First-principles data

Within DFT (r2SCAN), a neutral silicon antisite on the carbon site (SiC) in Ge₃Si₂C [No. 156] (24 atoms per supercell) is found to have a mean radial shift ⟨Δr⟩ of the defect's first neighbours (negative if inward) of 0.261 Å and a max. displacement of host atoms of 0.284 Å. A neutral Te vacancy (next to 3 Sb) in BiSb3S3Te3 [Cm] (30-atom cell) was studied in PBE+D3(BJ), where its mean radial shift ⟨Δr⟩ of the defect's first neighbours (negative if inward) equals -0.247 Å and its max. displacement of host atoms equals 0.403 Å. Within DFT-PBE, a neutral copper antisite on the tungsten site (CuW) (6-fold site) in CuGaW₂O₈ [No. 3] (24 atoms per supercell) is found to have a mean radial shift ⟨Δr⟩ of the defect's first neighbours (negative if inward) of 0.099 Å and a max. displacement of host atoms of 0.203 Å. A neutral Y vacancy in YNiO3 [Pnma] (40-atom cell) was studied in DFT-PBE, where its mean radial shift ⟨Δr⟩ of the defect's first neighbours (negative if inward) equals 0.130 Å and its max. displacement of host atoms equals 0.213 Å. A neutral tantalum antisite on the titanium site (TaTi) in TiTaAlC [No. 186] (32 atoms per supercell) was studied in DFT-PBE, where its mean radial shift ⟨Δr⟩ of the defect's first neighbours (negative if inward) equals 0.014 Å and its max. displacement of host atoms equals 0.022 Å. A neutral missing magnesium atom (VMg) in MgZn₂O₃ [No. 186] (48 atoms per supercell) was studied in DFT (r2SCAN), where its mean radial shift ⟨Δr⟩ of the defect's first neighbours (negative if inward) equals 0.217 Å and its max. displacement of host atoms equals 0.234 Å. Within DFT-PBEsol, a neutral missing indium atom (VIn) (site 3 of 4) in In₄Al₂As₃Sb₃ [No. 156] (36 atoms per supercell) is found to have a mean radial shift ⟨Δr⟩ of the defect's first neighbours (negative if inward) of -0.528 Å and a max. displacement of host atoms of 0.600 Å. Within PBE+D3(BJ), a neutral niobium antisite on the tungsten site (NbW) in NbWS₄ [No. 187] (24 atoms per supercell) is found to have a mean radial shift ⟨Δr⟩ of the defect's first neighbours (negative if inward) of 0.030 Å and a max. displacement of host atoms of 0.032 Å. A neutral germanium antisite on the gallium site (GeGa) (next to 1 Ga and 3 Te) in CaGa₂GeTe [No. 186] (30 atoms per supercell) was studied in DFT-PBE, where its mean radial shift ⟨Δr⟩ of the defect's first neighbours (negative if inward) equals 0.015 Å and its max. displacement of host atoms equals 0.041 Å. Within DFT-PBEsol, a neutral missing niobium atom (VNb) in niobium subcarbide (Nb₂C) [No. 164] (27-atom supercell at -1% (0001) epitaxial strain) is found to have a mean radial shift ⟨Δr⟩ of the defect's first neighbours (negative if inward) of 0.054 Å and a max. displacement of host atoms of 0.056 Å. A neutral missing titanium atom (VTi) in Ti₂AlN [No. 63] ((101̄0) biaxial strain ε = -0.5% (indexed on the ordered crystal's axes), 32 atoms per cell) was studied in DFT-PBEsol, where its mean radial shift ⟨Δr⟩ of the defect's first neighbours (negative if inward) equals 0.064 Å and its max. displacement of host atoms equals 0.078 Å. A neutral gallium antisite on the silicon site (GaSi) in Li₂Ga₂SiGe [No. 115] (24 atoms per supercell) was studied in DFT (r2SCAN), where its mean radial shift ⟨Δr⟩ of the defect's first neighbours (negative if inward) equals 0.002 Å and its max. displacement of host atoms equals 0.045 Å. Within DFT (LDA), a neutral missing oxygen atom (VO) (site 2 of 2) in Li₂TaSbO₆ [No. 146] (40 atoms per supercell) is found to have a mean radial shift ⟨Δr⟩ of the defect's first neighbours (negative if inward) of 0.046 Å and a max. displacement of host atoms of 0.424 Å. A neutral phosphorus antisite on the antimony site (PSb) in ordered InSb₀.₂₅P₀.₇₅ [No. 215] (32 atoms per supercell) was studied in DFT-PBEsol, where its mean radial shift ⟨Δr⟩ of the defect's first neighbours (negative if inward) equals -0.186 Å and its max. displacement of host atoms equals 0.186 Å. Within PBE+D3(BJ), a neutral tungsten antisite on the molybdenum site (WMo) (next to 5 S and 1 Se) in WMoS₂Se₂ [No. 8] (24 atoms per supercell) is found to have a mean radial shift ⟨Δr⟩ of the defect's first neighbours (negative if inward) of 0.001 Å and a max. displacement of host atoms of 0.006 Å. A neutral carbon antisite on the nitrogen site (CN) (next to 3 Nb and 3 W) in NbW₂CN₂ [No. 156] (24 atoms per supercell) was studied in DFT-PBE, where its mean radial shift ⟨Δr⟩ of the defect's first neighbours (negative if inward) equals -0.006 Å and its max. displacement of host atoms equals 0.011 Å. Within DFT (r2SCAN), a neutral missing cadmium atom (VCd) in cadmium(II) oxide (CdO) [No. 216] (32 atoms per supercell) is found to have a mean radial shift ⟨Δr⟩ of the defect's first neighbours (negative if inward) of 0.232 Å and a max. displacement of host atoms of 0.232 Å. A neutral missing selenium atom (VSe) in W₂SSeTe₂ [No. 156] (24 atoms per supercell) was studied in r2SCAN+rVV10, where its mean radial shift ⟨Δr⟩ of the defect's first neighbours (negative if inward) equals -0.109 Å and its max. displacement of host atoms equals 0.132 Å. Within DFT (r2SCAN), a neutral W-on-Ta antisite in TaNbW5Mo [R3m] (32-atom cell) is found to have a mean radial shift ⟨Δr⟩ of the defect's first neighbours (negative if inward) of -0.021 Å and a max. displacement of host atoms of 0.022 Å. A neutral tantalum antisite on the tungsten site (TaW) in Ta₇W [No. 229] (32 atoms per supercell) was studied in DFT-PBE, where its mean radial shift ⟨Δr⟩ of the defect's first neighbours (negative if inward) equals 0.044 Å and its max. displacement of host atoms equals 0.044 Å. A neutral indium antisite on the aluminum site (InAl) in InAlO₃ [No. 155] (40 atoms per supercell) was studied in DFT-PBEsol, where its mean radial shift ⟨Δr⟩ of the defect's first neighbours (negative if inward) equals 0.163 Å and its max. displacement of host atoms equals 0.227 Å. Within DFT (r2SCAN), a neutral missing titanium atom (VTi) in ZrTi₂Ga₄ [No. 139] (28 atoms per supercell) is found to have a mean radial shift ⟨Δr⟩ of the defect's first neighbours (negative if inward) of -0.067 Å and a max. displacement of host atoms of 0.078 Å. A neutral missing iron atom (VFe) (site 4 of 4) in Fe₇Ni [No. 65] (32 atoms per supercell) was studied in DFT-PBEsol, where its mean radial shift ⟨Δr⟩ of the defect's first neighbours (negative if inward) equals -0.052 Å and its max. displacement of host atoms equals 0.062 Å. A neutral Al-on-In antisite in AlInN2 [R-3m] (28-atom cell) was studied in DFT-PBEsol, where its mean radial shift ⟨Δr⟩ of the defect's first neighbours (negative if inward) equals -0.131 Å and its max. displacement of host atoms equals 0.132 Å. Within rev-vdW-DF2, a neutral missing molybdenum atom (VMo) (next to 5 Se and 1 Te) in W₂Mo₂Se₇Te [No. 6] (24 atoms per supercell) is found to have a mean radial shift ⟨Δr⟩ of the defect's first neighbours (negative if inward) of -0.070 Å and a max. displacement of host atoms of 0.341 Å. Within DFT-PBEsol, a neutral missing aluminum atom (VAl) (site 2 of 3) in Al₅InN₆ [No. 10] (24 atoms per supercell) is found to have a mean radial shift ⟨Δr⟩ of the defect's first neighbours (negative if inward) of 0.136 Å and a max. displacement of host atoms of 0.212 Å. A neutral missing germanium atom (VGe) (site 2 of 2) in YGe₂NbO₈ [No. 82] (24 atoms per supercell) was studied in DFT-PBEsol, where its mean radial shift ⟨Δr⟩ of the defect's first neighbours (negative if inward) equals 0.245 Å and its max. displacement of host atoms equals 0.307 Å. A neutral missing nitrogen atom (VN) (next to 6 In) in ordered Sc₀.₂₅In₀.₇₅N [No. 221] (32 atoms per supercell) was studied in DFT-PBEsol, where its mean radial shift ⟨Δr⟩ of the defect's first neighbours (negative if inward) equals 0.011 Å and its max. displacement of host atoms equals 0.011 Å. Within DFT (r2SCAN), a neutral missing mercury atom (VHg) (site 1 of 2) in CdHg₂Se₃ [No. 156] (24 atoms per supercell) is found to have a mean radial shift ⟨Δr⟩ of the defect's first neighbours (negative if inward) of -0.202 Å and a max. displacement of host atoms of 0.219 Å. A neutral Se-on-S antisite in WMoSSe3 [P3m1] (24-atom cell) was studied in PBE+D3(BJ), where its mean radial shift ⟨Δr⟩ of the defect's first neighbours (negative if inward) equals 0.027 Å and its max. displacement of host atoms equals 0.028 Å. Within DFT-PBEsol, a neutral missing silicon atom (VSi) (site 2 of 3) in ordered Ge₀.₆₂₅Si₀.₃₇₅ [No. 160] (32 atoms per supercell) is found to have a mean radial shift ⟨Δr⟩ of the defect's first neighbours (negative if inward) of -0.166 Å and a max. displacement of host atoms of 0.388 Å. Within DFT-PBEsol, a neutral zirconium antisite on the silicon site (ZrSi) in ZrCuSiAs [No. 129] (32 atoms per supercell) is found to have a mean radial shift ⟨Δr⟩ of the defect's first neighbours (negative if inward) of 0.099 Å and a max. displacement of host atoms of 0.103 Å.